DFT-HSE06 predicts that LiRuO3 (R3c) has a computed band gap of 1.5 eV.

DFT-r2SCAN predicts that H13Sr2Th4 (Pmm2, #25) has a mean atomic volume of 14 A^3/atom.

r²SCAN+rVV10 gives BiO7RuTa (P1, #1) a mean atomic volume of 12 A^3/atom.

r²SCAN+rVV10 gives PtTe5TiY (P-3m1, #164) a crystallographic density D_x of 7.08 g/cc, a ΔE vs. competing phases of 91 meV atom⁻¹, an energy of cohesion of 4.37 eV atom⁻¹ and an electronic DOS g(E_F) of 0.27 per eV per atom.

DFT-r2SCAN predicts that SrCa3Ti3VN8 (Pmm2) has an elastic shear modulus of 45 GPa and a tensile modulus of 122 GPa.

DFT-r2SCAN gives Ir2MnSn (I4/mmm, #139) a formation enthalpy of -0.3 eV atom⁻¹.

r²SCAN+rVV10 predicts that the (101) surface of chalcopyrite MgSiN2 (I-42d) has a specific surface energy of 2.9 J m⁻².

DFT-r2SCAN predicts that dimagnesium silicate (Mg2SiO4) (Pmma, #51) has a crystallographic density D_x of 3.51 g/cc, a ΔE vs. competing phases of 45 meV atom⁻¹ and an energy of cohesion of 5.81 eV atom⁻¹. Experimentally, Mg2SiO4 (phase not stated) has a density of 3.21 g/cm³ (orthorhombic).

DFT-r2SCAN gives Pa2CrSi2 (Cmmm) a crystallographic density D_x of 9.49 g/cc, a ΔE vs. competing phases of 193 meV atom⁻¹, an energy of cohesion of 5.33 eV atom⁻¹ and an electronic DOS g(E_F) of 1.07 per eV per atom.

DFT-r2SCAN predicts that GdIn3O6 (Ibca, #73) (remark: the magnetic order is undecided) has a largest atomic magnetic moment of 6.84 μB, a magnetization of 0.59 T and a FM stabilisation energy against the most favourable competing order of 0.0 meV per magnetic atom.

r²SCAN+rVV10 predicts that FeNdTe3 (P4/nmm, #129) (remark: 4f moments left out) has a largest atomic magnetic moment of 3.16 μB, a magnetization of 0.00 T, an absolute value of the spin polarization at E_F of 0.00 % and a FM stabilisation energy against the most favourable competing order of -266 meV per magnetic atom.

r²SCAN+U predicts that CoLi2O2 (P-3m1, #164) has a bulk modulus B of 125 GPa.

r²SCAN+rVV10 gives Cu2HgRuSe4 (P2_1, #4) a crystallographic density D_x of 7.93 g/cc, a ΔE vs. competing phases of 58 meV atom⁻¹, an energy of cohesion of 3.58 eV atom⁻¹ and an electronic DOS g(E_F) of 0.04 per eV per atom.

r²SCAN0 predicts that lithium fluoride (LiF) has a net magnetic moment μ of 0.0 μB/atom.

DFT-PBEsol gives a (210)-oriented surface of MnP-type platinum monogermanide a specific surface energy of 1.2 J m⁻².

r²SCAN+rVV10 gives O6Sb2TiZn (R-3m, #166) a formation enthalpy of -1.9 eV atom⁻¹.

DFT-r2SCAN gives a (0001)-oriented surface of hexagonal Mn3Sn (P6_3/mmc, #194) a specific surface energy of 1.0 J m⁻².

r²SCAN+rVV10 predicts that AgInSe2 (P3m1) has an elastic shear modulus of 10 GPa and a tensile modulus of 28 GPa.

r²SCAN+rVV10 gives Fe2NbSb (P3m1, #156) (remark: the magnetic order is undecided) a largest atomic magnetic moment of 2.84 μB, a magnetization of 0.50 T, an absolute value of the spin polarization at E_F of 79 % and a FM stabilisation energy against the most favourable competing order of 0.0 meV per magnetic atom.

GW (G0W0 from r²SCAN) gives Al2WO6 (P42/mnm) a computed band gap of 3.5 eV.

r²SCAN+U predicts that O6V2Zr (Cm, #8) has a formation enthalpy of -2.9 eV atom⁻¹.

DFT-r2SCAN predicts that Mn4N3 (C2/m) has a largest atomic magnetic moment of 3.27 μB, a magnetization of 0.00 T, an absolute value of the spin polarization at E_F of 0.00 % and a FM stabilisation energy against the most favourable competing order of -277 meV per magnetic atom.

vdW-DF3-opt2 predicts that MnTa7Nb8S8 (P4mm) (remark: the magnetic order is undecided) has a largest atomic magnetic moment of 1.90 μB, a magnetization of 0.05 T, an absolute value of the spin polarization at E_F of 0.00 % and a FM stabilisation energy against the most favourable competing order of -9 meV per magnetic atom.

DFT-r2SCAN predicts that C15 Fe2Y has a formation enthalpy of 0.0 eV atom⁻¹.